cinnabar-type HgSe (P3121) was studied in r2SCAN+rVV10, where its incompressibility equals 26 GPa. Experimentally, HgSe (F-43m) has a bulk modulus of 53.8 GPa.